AgAu5In2 [Pbam, no. 55]
functional: r2SCAN
permittivity at 633 nm (ε1): -17
permittivity at 633 nm (ε2): 13

AlC3NH8Cl2 [P-1, no. 2]
functional: HSE06
calculated least direct gap: 7.22 eV
calculated band gap with spin-orbit coupling: 7.00 eV

Au3P [Pmmn, no. 59]
functional: r2SCAN
formation energy: 0.18 eV per atom

Ba2Mg4GeSi3 [P-4m2, no. 115]
functional: r2SCAN
interband ε2 (3 eV): 20
interband ε2 (5 eV): 5.8

Sr2Pd4InSb3 [P-4m2]
functional: r2SCAN
states at the Fermi level per eV per atom of its element (Sr 4d): 0.46
states at the Fermi level per eV per atom of its element (Pd 4d): 0.34
states at the Fermi level per eV per atom of its element (In 5s): 0.13
states at the Fermi level per eV per atom of its element (In 5p): 0.50
states at the Fermi level per eV per atom of its element (Sb 5s): 0.062
states at the Fermi level per eV per atom of its element (Sb 5p): 0.57

Sc4AuGaO [Cmcm, no. 63]
functional: r2SCAN
quadrupole coupling size (O): 1.73 MHz
highest NQR line (O): 0.520 MHz

MnIn5Br8 [R3m]
functional: r2SCAN+U+rVV10
other spins edge below the valence band top: 0.19 eV
other spins edge above the conduction band bottom: 1.91 eV

FeRh2Al8 [Immm, no. 71]
functional: r2SCAN
mean Bader basin volume (Fe): 19.9 Å³
mean Bader basin volume (Rh): 33.1 Å³
mean Bader basin volume (Al): 9.3 Å³

Ni6Pd5Pt [Immm, no. 71]
functional: r2SCAN
sizes of spin moments (with spin-orbit coupling, Ni): 0.95 μB
sizes of spin moments (with spin-orbit coupling, Pd): 0.33 μB
sizes of spin moments (with spin-orbit coupling, Pt): 0.42 μB
net spin moment (with spin-orbit coupling): 7.25 μB per formula unit

LiTlPaCl6 [P-31c, no. 163]
functional: r2SCAN+rVV10
field gradient Vzz (Li): -0.015 ×10²¹ V/m²
field gradient's asymmetry (Li): 0.00
quadrupole coupling size (Li): 0.015 MHz
highest NQR line (Li): 0.007 MHz
field gradient Vzz (Tl): -2.41 ×10²¹ V/m²
field gradient's asymmetry (Tl): 0.00

Ca6In5Ga [Cmmm, no. 65]
functional: r2SCAN
remark: metallic, and in good metals electrons carry most of the heat
bulk over shear modulus: 1.63
longitudinal sound speed: 3.98 km/s
transverse sound speed: 2.32 km/s
mean sound speed: 2.57 km/s
Debye temperature: 253 K
minimum lattice thermal conductivity: 0.52 W/(m K)

Ca4Au2Bi5 [P2/m, no. 10]
functional: r2SCAN+rVV10
permittivity at 633 nm (ε1): -7.3
permittivity at 633 nm (ε2): 12

Ti6PtBi [Pm-3, no. 200]
functional: r2SCAN
mean Bader charge (Ti): 0.74 e
mean Bader charge (Pt): -2.84 e
mean Bader charge (Bi): -1.59 e

C7H10F6O4 [C2/c]
functional: r2SCAN+rVV10
mean Bader basin volume (C): 5.7 Å³
mean Bader basin volume (H): 5.4 Å³
mean Bader basin volume (O): 14.1 Å³
mean Bader basin volume (F): 14.5 Å³

PtCuGa [C2/m, no. 12]
functional: r2SCAN
shear modulus: 38.4 GPa
Young's modulus: 107 GPa
Poisson ratio: 0.39
density: 13 g/cm³
hydrostatic bulk modulus: 162 GPa
universal anisotropy index: 2.5

Sr2AlSn2 [Ibam]
functional: r2SCAN
nearest neighbours (Al–Sn): 2.76 Å
nearest neighbours (Sr–Al): 3.35 Å